Calculated properties

Li (space group #139) was studied in PBEsol, where its lattice parameter a equals 3.047 angstrom, its lattice constant c equals 4.345 angstrom, its density equals 0.571 g/cm^3 and its mean nearest-neighbour (NN) spacing equals 3.047 angstrom. Experimentally, Li (Im-3m) has a density of 0.534 g/cm³ (at STP).
PbHg3S2Se2 (space group Fmm2) was studied in HSE06, where its lattice parameter a equals 8.612 angstrom, its length of lattice vector b equals 9.081 angstrom, its lattice constant c equals 12.25 angstrom, its density equals 7.149 g/cm^3 and its mean nearest-neighbour (NN) spacing equals 2.636 angstrom.
LaLuAl₂O₆ (lanthanum lutetium aluminum oxide) (space group #123) was studied in HSE06, where its lattice parameter a equals 5.263 angstrom, its lattice constant c equals 3.707 angstrom, its density equals 7.502 g/cm^3 and its mean nearest-neighbour (NN) spacing equals 2.009 angstrom.
LuBiO₂ (lutetium bismuth oxide) (space group #166) (+0.75% axial strain in the [0001] direction) was studied in r²SCAN, where its lattice parameter a equals 3.429 angstrom, its lattice constant c equals 20.87 angstrom, its density equals 9.747 g/cm^3, its mean nearest-neighbour (NN) spacing equals 2.291 angstrom, its minimum first-shell distance around O equals 2.253 angstrom and its longest O–neighbour distance in the first coordination sphere equals 2.405 angstrom.
beta-cristobalite SiO₂ (space group #227) (+3% axial strain in the [111] direction) was studied in r²SCAN, where its lattice parameter a equals 7.439 angstrom, its density equals 1.940 g/cm^3, its mean nearest-neighbour (NN) spacing equals 1.609 angstrom, its minimum first-shell distance around O equals 1.606 angstrom, its longest O–neighbour distance in the first coordination sphere equals 1.625 angstrom and its mean transverse strain ε_trans equals -0.783 %. Experimentally, unstrained SiO2 (β-cristobalite, Fd-3m) has a = 7.17 Å (cubic cell description) and a density of 2.2 g/cm³ (high-temperature form).
Ge₃SnSe₂Te₂ (space group #99) (-0.8% axial strain in the [110] direction) was studied in HSE06, where its lattice parameter a equals 4.158 angstrom, its lattice constant c equals 12.05 angstrom, its density equals 5.978 g/cm^3, its mean nearest-neighbour (NN) spacing equals 2.711 angstrom, its minimum first-shell distance around Sn equals 2.942 angstrom and its longest Sn–neighbour distance in the first coordination sphere equals 3.146 angstrom.
MoMnAs (molybdenum manganese arsenide) (space group #129) was studied in PBEsol, where its lattice parameter a equals 3.772 angstrom, its lattice constant c equals 6.336 angstrom, its density equals 8.320 g/cm^3, its mean nearest-neighbour (NN) spacing equals 2.518 angstrom, its minimum first-shell distance around Mn equals 2.450 angstrom and its longest Mn–neighbour distance in the first coordination sphere equals 2.762 angstrom.
Within PBEsol, HfFe₄Pt intermetallic (space group #216) (parallel spins) is found to have a lattice parameter a of 6.747 angstrom, a density of 12.91 g/cm^3 and a mean nearest-neighbour (NN) spacing of 2.517 angstrom.